Computed values

Crystal & Symmetry & Case & Functional & Remark & Result & measured \\
\hline
rock-salt ZnS & Fm-3m & - & DFT (PBEsol) & - & density of states within about 0.2 eV of the Fermi energy 0.217 states/eV per atom; average Fermi velocity 3.861 10⁵ m/s & - \\
Ba2AuIn3 & Cm & - & hybrid DFT (HSE06) & - & density of states within about 0.2 eV of the Fermi energy 0.553 states/eV per atom & - \\
antiperovskite Mn4N & Pm-3m & +1.5% uniaxial strain along [001], other dimensions held & r2SCAN+SOC & - & density of states within about 0.2 eV of the Fermi energy 0.858 states/eV per atom; highest spin moment of any atom 3.906 Bohr magnetons; largest magnitude of the atomic orbital moment μ$_{L}$ 0.004 Bohr magnetons & unstrained Mn4N (Pm-3m): ordered moment 4 μB (for Mn, corner site, approximate) \\
L12 FePt3 & Pm-3m & +0.8% biaxial strain in the (001) plane & hybrid DFT (HSE06) & not the ground state & density of states within about 0.2 eV of the Fermi energy 0.338 states/eV per atom; spin polarization near the Fermi level -22.09 %; highest spin moment of any atom 3.859 Bohr magnetons; strain energy 1.966 meV per atom; average in-plane stress (tensile positive) 2.522 GPa & unstrained FePt3 (Cu3Au type, Pm-3m): ordered moment 3.3 μB (for Fe, 0 K, saturation moment) \\
intermetallic Ti$_{2}$Ru$_{5}$Ir & No. 38 & - & DFT (LDA) & - & density of states within about 0.2 eV of the Fermi energy 1.085 states/eV per atom & - \\
intermetallic W$_{3}$Zn & No. 223 & - & hybrid DFT (HSE06) & - & density of states within about 0.2 eV of the Fermi energy 0.241 states/eV per atom & - \\
intermetallic Ti$_{3}$Pt$_{2}$NiGa$_{3}$ & No. 189 & - & HSEsol+SOC & - & density of states within about 0.2 eV of the Fermi energy 0.397 states/eV per atom & - \\
NiAl4 & R-3m & - & r2SCAN+SOC & - & density of states within about 0.2 eV of the Fermi energy 0.391 states/eV per atom & - \\